With B3LYP-D4/C-PCM, we obtain for H3O⁺-assisted hydrolysis of SiF3–N(CH3)2 (a cluster mimicking SiCN) at the Si–N bond in water (3 extra explicit H2O, [etchant] = 1 M, associative pathway) (remark: this method missed its lab check; ωB97M-V's Si-N barriers are far below those from measured etch rates) a Gibbs energy rise at 25 °C (between the two points that set ωB97M-V's barrier) of 50.9 kJ/mol.
Calculations on the aqueous cleavage of the Si-Si bond of Si(SiH3)2F-SiH3 (a cluster model of silicon) by water (helped by H3PO4) (3 further explicit waters, etchant at 1 mol/L, associative path) with B3LYP-D4/C-PCM (remark: this method missed its lab check) yield a Gibbs energy rise at 25 °C (between the two points that set ωB97M-V's barrier) of 127.1 kJ/mol.
With B3LYP-D4/C-PCM, we obtain for the aqueous oxidation of the Ge-Ge bond of Ge(OGeH3)3-GeH3 (a cluster model of germanium under its native oxide) by H2O2 (multistep oxidation in 1 M etchant with 3 extra explicit solvent waters) (remark: this method missed its lab check; ωB97M-V's barriers for Ge and SiGe are far above those from measured etch rates) a Gibbs energy rise at 25 °C (between the two points that set ωB97M-V's barrier) of 104.7 kJ/mol.
Calculations on the aqueous-phase hydrolysis of the In-O linkage by water in the In(OH)2(H2O)-OIn(OH)2(H2O) cluster representing In2O3 (hydrolysis in pure water, 3 additional explicit water molecules) with B3LYP-D4/C-PCM (remark: this method missed its lab check; the metal has fewer neighbors than in many solids, so may react far more easily than its film; the metal may hold too few waters; ωB97M-V's barriers on metals are below measured ones; forms with a further bridge, which can be much lower, were left out) yield a Gibbs energy rise at 25 °C (between the two points that set ωB97M-V's barrier) of 27.5 kJ/mol.
Calculations on the Si–N bond-breaking reaction between H2PO4⁻ and a cluster mimicking silicon nitride (Si(NH2)2(OH)-N(SiH3)2) under aqueous conditions (3 extra explicit H2O, [etchant] = 1 M, associative pathway) with B3LYP-D4/C-PCM (remark: this method missed its lab check; ωB97M-V's Si-N barriers are far below those from measured etch rates) yield a Gibbs energy rise at 25 °C (between the two points that set ωB97M-V's barrier) of 29.1 kJ/mol.
With B3LYP-D4/C-PCM, we obtain for the aqueous cleavage of the Si-N bond of SiCl(OH)2-NHSiH3 (a cluster model of nitride with leftover Cl) by F⁻ with NH4⁺ (3 further explicit waters, etchant at 1 mol/L, its parts already together, associative path) (remark: this method missed its lab check; ωB97M-V's Si-N barriers are far below those from measured etch rates) a Gibbs energy rise at 25 °C (between the two points that set ωB97M-V's barrier) of 57.6 kJ/mol.
Calculations on the aqueous cleavage of the Si-O bond of Si(OH)3-OB(OH)3⁻ (a cluster model of borosilicate glass) by H3PO4 with H3O⁺ (associative mechanism, 3 additional explicit waters, preformed etchant complex at 1 mol/L) with B3LYP-D4/C-PCM (remark: this method missed its lab check) yield a Gibbs energy rise at 25 °C (between the two points that set ωB97M-V's barrier) of 69.1 kJ/mol.
With B3LYP-D4/C-PCM, we obtain for the cleavage of the Ge–Ge bond in Ge(GeH3)(OH)2-GeH3 (Ge cluster model) by HF in aqueous solution (extra explicit H2O: 2, etchant: 1 mol/L, pathway: direct, no adduct) (remark: this method missed its lab check; ωB97M-V's barriers for Ge and SiGe are far above those from measured etch rates) a Gibbs energy rise at 25 °C (between the two points that set ωB97M-V's barrier) of 151.5 kJ/mol.
With B3LYP-D4/C-PCM, we obtain for the reaction of Si(OH)3-OH with the HF2⁻ ion in water that breaks the Si-O bond (2 extra explicit H2O, [etchant] = 1 M, associative pathway) (remark: this method missed its lab check) a Gibbs energy rise at 25 °C (between the two points that set ωB97M-V's barrier) of 48.2 kJ/mol.
Calculations on F⁻ attack on a TaO(OH)2-OTaO(OH)2 cluster representing Ta2O5 with Ta–O bond rupture in aqueous medium (no extra explicit H2O, [etchant] = 1 M, pathway where the new group coordinates to the metal first) with B3LYP-D4/C-PCM (remark: this method missed its lab check; the metal has fewer neighbors than in many solids, so may react far more easily than its film; the metal may hold too few waters; with so few waters the barrier may be far off; ωB97M-V's barriers on metals are below measured ones; forms with a further bridge, which can be much lower, were left out) yield a Gibbs energy rise at 25 °C (between the two points that set ωB97M-V's barrier) of 66.6 kJ/mol.
With B3LYP-D4/C-PCM, we obtain for the oxidation of the Ge–Ge bond in the Ge model cluster GeH(GeH3)2-GeH3 by aqueous H2SO5 (3 more explicit waters, c(etchant) = 1 mol/L, etchant preassembled, oxidation in one step) (remark: this method missed its lab check; B3LYP-D4 and ωB97M-V disagree, so the saddle may be misplaced; ωB97M-V's barriers for Ge and SiGe are far above those from measured etch rates) a Gibbs energy rise at 25 °C (between the two points that set ωB97M-V's barrier) of 109.0 kJ/mol.
Calculations on the aqueous cleavage of the Si-O bond of SiH(SiH3)2-OH (a cluster model of silicon) by water (helped by H3PO4) (3 further explicit waters, etchant at 1 mol/L, associative path) with B3LYP-D4/C-PCM (remark: this method missed its lab check) yield a Gibbs energy rise at 25 °C (between the two points that set ωB97M-V's barrier) of 59.1 kJ/mol.